DFT results

Within r2SCAN meta-GGA, the (100) surface of monoclinic W₅Mo₇ (C2/m) (13.3 Å film) (remark: doubtful) is found to have a DOS within ~0.2 eV of EF of 0.601 states/eV per atom. Within DFT-LDA, the (100) surface of monoclinic PtPd₈Zn₂ (C2/m) (13.4 Å film) is found to have a DOS within ~0.2 eV of EF of 1.182 states/eV per atom. Within r2SCAN meta-GGA, the (110) surface of cubic AuZnGe (F4̄3m) (10.7 Å film) is found to have a DOS within ~0.2 eV of EF of 0.253 states/eV per atom. A (100) film of Fe₃Ir (about 8 Å thick ({0001} on the underlying hexagonal axes), with Co for the outermost Fe) was studied in HSE06 hybrid DFT, where its DOS within ~0.2 eV of EF equals 0.389 states/eV per atom, its spin polarization P close to the Fermi level equals -28.63 % and its highest spin moment of any atom equals 3.201 Bohr magnetons. A (100) film of Mg₃Si₂ (about 8 Å thick, with Li for the outermost Mg) was studied in HSE06 hybrid DFT, where its DOS within ~0.2 eV of EF equals 0.257 states/eV per atom. Within HSE06 hybrid DFT, the (110) surface of orthorhombic Ti₂Ni₂GeSi (Pmc2₁) (9.7 Å film) is found to have a DOS within ~0.2 eV of EF of 0.457 states/eV per atom. The (101̄0) surface of hexagonal Sc₂ZrAl₆ (P6/mmm) (13.3 Å film) was studied in HSE06 hybrid DFT, where its DOS within ~0.2 eV of EF equals 0.348 states/eV per atom. The (100) surface of tetragonal Nb₆WRh (I4/mmm) (6.8 Å film) was studied in rev-vdW-DF2, where its DOS within ~0.2 eV of EF equals 1.106 states/eV per atom. Within DFT (PBEsol), the (100) surface of HoRu2Ge2 (I4/mmm) (8.4 Å film) (remark: doubtful) is found to have a DOS within ~0.2 eV of EF of 1.569 states/eV per atom. The (11-20) surface of HfWN (P3m1) (4.7 Å film) was studied in HSE06 hybrid DFT, where its DOS within ~0.2 eV of EF equals 0.272 states/eV per atom. monoclinic La₃Co₂Ge₄ (C2/m) was studied in BEEF-vdW, where its DOS within ~0.2 eV of EF equals 0.593 states/eV per atom. trigonal Nb₂Ru (P3̄m1) was studied in r2SCAN meta-GGA, where its DOS within ~0.2 eV of EF equals 0.433 states/eV per atom. Within vdW-DF2, Sc3Pt2In (P4/mmm) is found to have a DOS within ~0.2 eV of EF of 0.752 states/eV per atom. The (110) surface of AgCuSn (F-43m) (6.4 Å film) was studied in r2SCAN meta-GGA (remark: doubtful), where its DOS within ~0.2 eV of EF equals 0.420 states/eV per atom. The (110) surface of tetragonal YHf₄Ru₅ (P4/mmm) (4.6 Å film) was studied in DFT (PBEsol), where its DOS within ~0.2 eV of EF equals 0.887 states/eV per atom. The (111) surface of AuCu3-type YbSn₃ (5.3 Å film) was studied in DFT (PBEsol) (remark: doubtful), where its DOS within ~0.2 eV of EF equals 0.573 states/eV per atom.